Calculated properties

trigonal NbWFe4 in P-3m1, #164; DFT (r2SCAN); states at Fermi level with spin-orbit coupling: 0.80 per eV per atom; cohesive energy with spin-orbit coupling: 5.34 eV/atom
rhombohedral Y3Ir7B2 in R-3m, #166; DFT (r2SCAN); reflectance (450 nm): 56 %; reflectance (550 nm): 61 %; reflectance (633 nm): 63 %; reflectance (650 nm): 63 %